Simulation summary

Pt impurity at the Zr site of the ZrB₂(0001)/GaN(0001) heterointerface, 2.85×10¹⁴ cm⁻² by HSE06 (remark: carriers limit the shift; a lone dopant may differ; an idealized interface; the same calculation in r2SCAN failed its lab check on Si and Ge) -> change in n-type Schottky barrier height (doped − undoped) -0.49 eV
Al in place of Si at the interface of TiSi(111) on Si(001), 1.12×10¹⁴ per cm² by HSE06 (remark: an idealized interface; the same calculation in r2SCAN failed its lab check) -> change in n-type Schottky barrier height (doped − undoped) 0.04 eV
W_Ti at the C49-TiSi₂(010)/Si(001) interface, 0.84×10¹⁴ cm⁻² by r²SCAN (remark: an idealized interface; this method failed its lab check) -> change in n-type Schottky barrier height (doped − undoped) -0.01 eV
In_Si at the CoSi(001)/Si(001) interface, 0.67×10¹⁴ cm⁻² by r²SCAN (remark: an idealized interface; this method failed its lab check) -> change in n-type Schottky barrier height (doped − undoped) 0.10 eV
Si→B substitution at the TiSi(010)/Si(110) junction interface, 0.8×10¹⁴ cm⁻² by r²SCAN (remark: an idealized interface; this method failed its lab check) -> change in n-type Schottky barrier height (doped − undoped) 0.02 eV
H interstitial at the NiSi₀.₅Ge₀.₅/Si₀.₅Ge₀.₅ interface with NiSi₀.₅Ge₀.₅(101̄) ∥ Si₀.₅Ge₀.₅(111), 1.88×10¹⁴ cm⁻² by r²SCAN (remark: the Fermi level reaches a band edge; an idealized interface; this method failed its lab check) -> change in n-type Schottky barrier height (doped − undoped) 0.21 eV
chlorine interstitial at the NiSi(212)/Si(001) interface, 1.69×10¹⁴ cm⁻² by r²SCAN (remark: another sort of site lies lower; an idealized interface; this method failed its lab check) -> change in n-type Schottky barrier height (doped − undoped) -0.20 eV
Sb in place of Si at the interface of NiSi(001) on Si(001), 0.56×10¹⁴ per cm² by r²SCAN (remark: an idealized interface; this method failed its lab check) -> change in n-type Schottky barrier height (doped − undoped) -0.09 eV
Ge→B substitution at the NiGe(010)/Ge(001) junction interface, 0.78×10¹⁴ cm⁻² by r²SCAN (remark: the Fermi level reaches a band edge; an idealized interface; this method failed its lab check) -> change in n-type Schottky barrier height (doped − undoped) 0.01 eV
Si→In substitution at the NiSi(100)/Si(111) junction interface, 1.3×10¹⁴ cm⁻² by r²SCAN (remark: an idealized interface; this method failed its lab check) -> change in n-type Schottky barrier height (doped − undoped) 0.04 eV
F interstitial at the interface between Ti₃SiC₂(0001) and 4H-SiC(0001), 0.76×10¹⁴ cm⁻² by r²SCAN (remark: an idealized interface; this method failed its lab check on Si and Ge) -> change in n-type Schottky barrier height (doped − undoped) -0.12 eV
P in place of Si at the interface of NiSi(212) on Si(001), 1.69×10¹⁴ per cm² by HSE06 (remark: a nearly equal site gives another shift; an idealized interface; the same calculation in r2SCAN failed its lab check) -> change in n-type Schottky barrier height (doped − undoped) -0.18 eV